Calculated properties

Compound & Symmetry & Theory & Result \\
\hline
hexagonal intermetallic Nb$_2$PdAl$_3$ & P6$_3$/mmc & r2SCAN & zz component of the Nb electric-field-gradient tensor in its principal axis system -2.85 ×10²¹ V/m²; electric field gradient asymmetry η at the niobium nucleus 0.00; magnitude of C$_Q$(Nb) 22.1 MHz; highest nuclear quadrupole resonance frequency of niobium 3.68 MHz; zz component of the Pd electric-field-gradient tensor in its principal axis system 5.91 ×10²¹ V/m²; electric field gradient asymmetry η at the palladium nucleus 0.00 \\
monoclinic lanthanum tin phosphide La$_4$Sn$_2$P & C2/m & r2SCAN & zz component of the Sn electric-field-gradient tensor in its principal axis system 18.6 ×10²¹ V/m²; electric field gradient asymmetry η at the tin nucleus 0.45; zz component of the P electric-field-gradient tensor in its principal axis system 2.10 ×10²¹ V/m²; electric field gradient asymmetry η at the phosphorus nucleus 0.20 \\